crystal; space group; system; functional; remark; result
InAs; F-43m; Te on As's site at the intrinsic stacking fault on (111), charge +1; PBEsol on rescaled r2SCAN geometries (VASP); "not checked against measurements; uncertain by about 0.005 eV from the potential step across the fault"; "segregation energy (on the site nearest the fault plane, negative if bound, from the side of the polar fault on which the guest's energy is lower) -0.005 eV; segregation energy (on the lowest site near the fault, negative if bound, from the side of the polar fault on which the guest's energy is lower) -0.009 eV"
gaseous cyclo[C(CH3)CH2CH2CH2CH]; -; 10 Pa in 100 Pa of N2; unimolecular rate theory on ωB97M-V//PBE0-D3(BJ); "this method missed its lab check on main-group rates; faster routes may be missing"; "log10 of the total one-step unimolecular decomposition rate in s⁻¹ (100 °C) -22.3; log10 of the total one-step unimolecular decomposition rate in s⁻¹ (200 °C) -14.8; log10 of the total one-step unimolecular decomposition rate in s⁻¹ (300 °C) -10.0; log10 of the total one-step unimolecular decomposition rate in s⁻¹ (400 °C) -6.6; temperature at which the total one-step unimolecular decomposition rate reaches 0.01 s⁻¹ 605 °C"
gas-phase reaction RuCpI(CO)2 → RuCpI(CO) + CO; -; -; a collision-limit estimate on ωB97M(2)//PBE0-D3(BJ); not checked against measurements; "log10 of an upper bound on the high-pressure rate constant in s⁻¹ (200 °C) -0.6; log10 of an upper bound on the high-pressure rate constant in s⁻¹ (300 °C) 2.7; log10 of an upper bound on the high-pressure rate constant in s⁻¹ (400 °C) 5.0"
adsorbate-free monoclinic WO3(001) surface; -; ordered monolayer of the sulfonic acid C6H6O3S (R-SO3H → RSO3* + H*, R = phenyl, H* on a surface anion); optB88-vdW on rev-vdW-DF2 geometries; "not checked against measurements; a small difference, which magnifies errors; at one density or more, protons moved, so the layer isn't quite the equation's product"; reaction energy per added molecule (on going from 1.84 to 3.69 per nm², negative if favourable) -1.9 eV
Pca2₁ ZrO2 with Sc on 12.5% and Ta on 12.5% of the cation sites; -; stress-free, one quasi-random Zr24Sc4Ta4O64 cell, single domain, axis 1 the long one and 3 along the polarization as counted from fluorite; r2SCAN+rVV10; not checked against measurements; "piezoelectric constant d33 -2.5 pm/V; piezoelectric constant d31 -4.0 pm/V; piezoelectric constant d32 -2.8 pm/V; piezoelectric constant d15 -3.9 pm/V; piezoelectric constant d24 8.1 pm/V; piezoelectric constant d33,f of a clamped film (along c) -4.46 pm/V"
bare CaO(100); -; reaction Ca* + Al(CH3)3(g) → [1 Al in Ca's place, with 1 CH3 adsorbed]* + Ca(CH3)2(g) at a top Ca atom (originally bonded to 5 O), 1.37 nm² cell; HSE06-D3(BJ)//r2SCAN+rVV10; not checked against measurements; reaction energy of the conversion 2.69 eV
isolated Cs⁰–La⁰ atom pair; -; lowest electronic state found, spin-unrestricted; scalar-relativistic LDA; unlike r2SCAN's; "net number of unpaired spins (1.5 Å apart) 2; net number of unpaired spins (1.6 Å apart) 2; net number of unpaired spins (1.8 Å apart) 2; net number of unpaired spins (2.8 Å apart) 2; net number of unpaired spins (3 Å apart) 2"
gas-phase ion-pair formation e⁻ + BMe2(NCO) → BMe(NCO)⁺ + CH3⁻ + e⁻; -; -; B2GP-PLYP-D3(BJ)//ωB97X-D3(BJ); not checked against measurements; thermochemical threshold energy at 0 K 10.54 eV
an isolated pair of neutral Mg and Xe atoms; -; lowest electronic state found, relative to the separate atoms; scalar-relativistic LDA; not checked against measurements; "interaction energy (1.1 Å apart) 82.50 eV; interaction energy (1.2 Å apart) 58.93 eV; interaction energy (1.3 Å apart) 42.81 eV; interaction energy (1.4 Å apart) 31.26 eV; interaction energy (1.5 Å apart) 22.78 eV; interaction energy (1.6 Å apart) 16.56 eV"
the 180° domain wall on (11-20) in wurtzite BeO; -; the armchair inversion boundary; r2SCAN+rVV10; not checked against measurements; "wall energy 262.6 mJ/m²; barrier for the whole wall to move one step 297.9 mJ/m²; field that removes the barrier for the whole wall to move at 0 K 33 MV/cm; change in polarization across the wall 248.6 μC/cm²"
ScRu2; P63/mmc; r2SCAN structure; r2SCAN + spin-orbit coupling; -; "ballistic conductance per area (across the (0001) plane) 0.889 ×10¹⁵ S/m²; ballistic conductance per area (across the (10-10) plane) 0.565 ×10¹⁵ S/m²; ballistic conductance per area (across the (11-20) plane) 0.581 ×10¹⁵ S/m²; ballistic conductance per area (across the (10-11) plane) 0.681 ×10¹⁵ S/m²"
amorphous InGaZnO4 generated with a cooling rate of 3 K/ps; -; "O atom (bonded to 2 Ga and 1 Zn; to 1 In, 2 Ga and 1 Zn without the defect; 3.90 Å from the defect) at interstitial H (charge -1; as a hydroxyl; nearest metals Zn at 2.3 Å, Zn at 2.6 Å, Zn at 2.6 Å, In at 2.7 Å and Zn at 2.9 Å)"; HSE06 on r2SCAN geometries; "such values missed their lab check; a learned potential made the glass; metals trap two of the electrons, and in HSE06 such forms are almost never as stable as charge +1; includes a lasting rearrangement of the glass"; quadrupole coupling C_Q of ¹⁷O 5.40 MHz
SiF/RuSi(110), CsCl-type, Ru/Si-terminated surface; -; 0.97 nm² cell; rev-vdW-DF2; "not checked against measurements; the surface itself rearranges; at best metastable in rev-vdW-DF2; a forced packing, past saturation"; mean formation energy per adsorbate (15.4 per nm², against HF(g), SiH4(g) and H2(g)) -0.94 eV
amorphous HfO2 with 6.7 OH per nm²; -; "reaction O-H* + Ru(EtCp)2 → O-Ru(EtCp)* + EtCpH (Ru(EtCp)2 = bis(ethylcyclopentadienyl)ruthenium) at a full inhibitor layer of acetylacetone (enol) (bound by Hacac + OH* → C5H7O2* + H2O; 3.3 per nm²), 1.19 nm² cell, gas at 10 Pa"; transition-state theory on optB88-vdW//r2SCAN+rVV10; "not checked against measurements; a surface atom is drawn up, over an unknown barrier; one patch of a glass that a learned potential made; with estimated vibrations"; "Arrhenius activation energy of desorption of the gaseous product (250 °C) 0.94 eV; log10 of the rate constant of desorption of the gaseous product in s⁻¹ (250 °C) 9.6"
gas-phase reaction ZnH(NiPr2) → Zn + HNiPr2; -; -; ωB97M(2)//PBE0-D3(BJ); not checked against measurements; reaction enthalpy at 298 K 12.3 kJ/mol
amorphous SiO2 with 4.1 OH/nm²; -; "WF6 adsorbed on a full inhibitor layer of bis(dimethylamino)dimethylsilane (bound by SiMe2(NMe2)2 + H* → SiC4H12N* + C2H7N; 2.1 per nm²), less one molecule per cell,, 1.45 nm² cell, gas at 10 Pa"; transition-state theory on HSE06-D3(BJ)//r2SCAN+rVV10; "not checked against measurements; one patch of a glass that a learned potential made; the reference layer relaxed to a lower form; the slab has a lower form; with estimated vibrations"; log10 of the equilibrium fractional coverage by the intact molecule, ignoring reactions (400 °C) -8.5
gaseous As(iPr)Cl2⁻; -; doublet, anion of: dichloro(isopropyl)arsine; ωB97X-D3(BJ); -; "Hirshfeld charge on the As atom 0.10 e; Hirshfeld charge on the isopropyl ligand -0.23 e; least positive Hirshfeld charge on one Cl atom -0.46 e; most positive Hirshfeld charge on one Cl atom -0.41 e; Hirshfeld spin population on the As atom 0.79; Hirshfeld spin population on the isopropyl ligand 0.08"
cluster of 5 Rh atoms on TiN(111) where the next N layer is replaced in full by NH; -; lowest heaped or upright form; r2SCAN+rVV10; an idealized termination; "shortest Rh-Rh distance within the cluster 2.35 Å; shortest distance to a surface N atom 2.08 Å; net Bader charge on the cluster 0.24 e; net Hirshfeld spin moment on the cluster 4.6 μB; adhesion energy against the free cluster frozen in this shape (positive if bound) 3.19 eV"
clean W(110) surface; -; "reaction Hf(NMe2)4 → Hf(NMe2)3* + NMe2* (Hf(NMe2)4 = tetrakis(dimethylamido)hafnium) at a full inhibitor layer of pyridine (bound by pyridine → C5H4N* + ½ H2; 4.7 per nm²), 1.48 nm² cell"; r2SCAN+rVV10; "an unconfirmed saddle; the inhibitors move aside, over an unknown barrier"; "Bader charge of the reacting W atom at the transition state 0.60 e; Bader charge of the reacting Hf atom at the transition state 2.34 e; Bader charge of the reacting N atom at the transition state -1.15 e"
Ir(111), with a quarter layer of O in fcc hollows (2×2); -; "O atom (in C10H10Co2O4; bonded to C; O-C 1.15 Å; one of 2 alike) of reacted dicobalt hexacarbonyl tert-butylacetylene (split into C10H10Co2O4 (on Ir), CO (on Ir and O) and CO2 (with O from the slab, with no bond to the surface)), coverage 0.98 per nm²"; r2SCAN+rVV10; other products may be lower; height above the adsorbate-free surface's top heavy atom 2.2 Å
In-Ga-Zn oxide (amorphous, 1:3:2 metal atomic ratio); -; "O atom (neighbours Ga at 1.90 Å (which has 3 O), Ga at 1.91 Å (4 O), Ga at 1.97 Å (4 O); 2.18 Å from the defect) at an O vacancy (charge +1; the missing O was bonded to 3 Ga; nearest metals Ga at 1.9 Å, Ga at 1.9 Å, Ga at 2.1 Å, Ga at 3.5 Å and Ga at 3.6 Å)"; LAK on r2SCAN geometries; "a learned potential made the glass; this form is never the stable one in HSE06"; "net s spin on the atom (in its PAW sphere) 0.009 electrons; net p spin on the atom (in its PAW sphere) 0.048 electrons"
the gas-phase reaction RuF3 → RuF2 + F; -; -; r2SCAN+rVV10//PBE0-D3(BJ); "not checked against measurements; spin-orbit coupling is treated only roughly"; reaction enthalpy at 298 K 348.7 kJ/mol
an isolated pair of neutral S and Co atoms; -; lowest electronic state found, head-on collision, by centre-of-mass energy; scalar-relativistic Hartree-Fock; not checked against measurements; "distance of closest approach (at 1000 eV) 0.471 Å; distance of closest approach (at 3000 eV) 0.3154 Å"
a free-standing (0001) film of 6 cation layers cut from wurtzite (P63mc) AlN; -; bare; r2SCAN+rVV10; "not checked against measurements; it may have no barrier to the lower form; only metastable"; "spacing between cation layers 1 and 2 (counted from the polarization's positive face) 2.490 Å; spacing between cation layers 2 and 3 (counted from the polarization's positive face) 2.445 Å; spacing between cation layers 3 and 4 (counted from the polarization's positive face) 2.444 Å; spacing between cation layers 4 and 5 (counted from the polarization's positive face) 2.450 Å; spacing between cation layers 5 and 6 (counted from the polarization's positive face) 2.441 Å"